First-principles data

| Crystal | Space group | System | Method | Remark | Result | observed |
|---|---|---|---|---|---|---|
| B2 TiAl | - | - | GGA-PBEsol | - | density 3.953 g cm⁻³; ⟨d_NN⟩ 2.733 Å; lattice constant a 3.156 Å; avg. NN distance at the Ti site (8 neighbors) 2.733 Å | TiAl (P4/mmm): density = 3.8 g/cm³ (given as specific gravity) |
| ordered Hg0.4Mg0.6S0.8Se0.2 | R3m | (0001) biaxial strain, ε = +1% | SevenNet-0 (machine-learned potential) | - | average volume per atom 25.6 Å³ per atom | - |
| P2 Te3 | P2_1/c | - | PET-OMAD-S (machine-learned potential) | doubtful: it includes the strain energy of another functional's geometry | heat of formation 0.16 eV per atom | - |
| Cu4 Ni3 | I4/mmm | under 12 GPa | MACE-MPA-0 (machine-learned potential) | - | average volume per atom 10.8 Å³ per atom | - |
| Br1 Sb1 Zn2 | R3m | - | HSEsol | - | computed E_gap 0.00 eV | - |
| ordered Hf0.5Zr0.5O2 | Pmmn | (001) biaxial strain, ε = -1.5% | GGA-PBEsol | - | m_e* 0.94 m_0 | - |
| ScTaO4 | Cmc21 | at 6 GPa | GGA-PBEsol | doubtful | m_e* 1.88 m_0 | - |
| ordered ScIn0.5Ga0.5O3 | P-3m1 | uniaxially strained by +3% along [11-20], zero transverse strain | GGA-PBE | - | m_e* 0.28 m_0 | - |
| A15 V3Co | - | - | MACE-MPA-0 (machine-learned potential) | - | heat of formation -0.18 eV per atom | - |
| Ga1 N2 Y1 | P-4m2 | - | SevenNet-0 (machine-learned potential) | - | heat of formation -0.85 eV per atom | - |
| Nb1 Ti3 | I4/mmm | - | PET-OMAD-S (machine-learned potential) | - | average volume per atom 16.8 Å³ per atom | - |
| hcp Au | - | - | r²SCAN | - | wavenumber of the lowest-lying optical phonon at the Brillouin zone centre (negative if imaginary) 36.79 cm^-1 | - |